Computed values

1. hexagonal NbAl (P-6m2): PW91 average DOS within approximately ±0.2 eV of the Fermi level 0.697 states/eV per atom, mean Fermi velocity ⟨v<sub>F</sub>⟩ 4.781 10⁵ m/s
2. tetragonal LaAlGe (lanthanum aluminum germanide) (I4<sub>1</sub>md), ε_[110] = -0.75%, uniaxial: PBEsol (remark: doubtful) average DOS within approximately ±0.2 eV of the Fermi level 0.214 states/eV per atom
3. cubic YRh<sub>3</sub>C (Pm-3m), ε_[111] = -1.5%, uniaxial: PET-OMAD-S (machine-learned potential) cell volume per atom 13.9 Å³/atom
4. rhombohedral CuTlO<sub>2</sub> (R-3m): PBE average DOS within approximately ±0.2 eV of the Fermi level 0.559 states/eV per atom, mean Fermi velocity ⟨v<sub>F</sub>⟩ 2.454 10⁵ m/s